compound  space group  system  method  remark  low-frequency dielectric constant  measured
La₆MoO₁₂  R-3  +1.5% equibiaxial strain in (10-10)  PBEsol  -  32.5  -
Y2In2AlN5  R-3m  +1.5% shear strain between [0001] and [11-20]  r2SCAN  -  37.1  -
K₃TaS₂Se₂  Fmm2  -  r2SCAN  -  7.3  -
ordered Mg₀.₂₅Cd₀.₂₅Zn₀.₅Se  Amm2  -  r2SCAN  -  8.9  -
ordered In₀.₂₅Ga₀.₅Al₀.₂₅P  I-4  -  r2SCAN  -  11.3  -
Zn6TiO8  Fm-3m  +0.75% uniaxial strain along [111]  PBEsol  -  31.0  -
LiSn₂Br₅  P1  -  PBEsol  -  22.3  -
ordered In₀.₄Ga₀.₂Al₀.₄P  I-4m2  sheared by +2.25% between the [110] and [001] axes  r2SCAN  -  11.1  -
BaCaZnTe3  Cmcm  +2.25% shear strain between [001] and [100]  PBEsol  -  14.7  -
LiHgBiF₆  P3  -  PBEsol  doubtful: two programs disagree under PBEsol  29.1  -
Tl₂MoO₂S₂  C2/c  -  PBEsol  -  18.7  -
Cu2ZnCl4  P-42m  -  r2SCAN  -  6.2  -
AuSbO₂  P2₁/m  -  PBEsol  -  21.7  -
MgSiAsP  I2₁2₁2₁  -  PBEsol  doubtful  12.0  -
KS  Immm  -  r2SCAN  -  4.8  -
Lu2BiAsO8  C2  +1.2% biaxial strain in the (001) plane  PBEsol  doubtful: the cells may differ in a second way, such as a distortion that only some of them made, so their differences needn't come from the stated change  19.4  -
NaAcTe₂  R-3m  -  r²SCAN+D3(BJ)  -  13.0  -
KLaO₂  P6₃/mmc  -  LDA  -  16.4  -
ordered AlAs₀.₈Sb₀.₂  I-4  -  PBEsol  -  12.1  -
LiHfPtIn  F-43m  -  PBEsol  -  24.1  -
Na₂CsNbO₄  I-42m  -3% equibiaxial strain in (001)  BLYP+D3(BJ)  -  5.9  -
ordered Ga₀.₂₅Al₀.₇₅P₀.₂₅As₀.₇₅  Pmm2  -  PBEsol  -  12.0  -
orthorhombic V₂O₅  Pmmn  +0.5% equibiaxial strain in (001)  PBEsol  -  18.6  unstrained V2O5 (Pmmn): static permittivity 14
Ba₂AgAs  R-3m  -  PBEsol  doubtful  18.6  -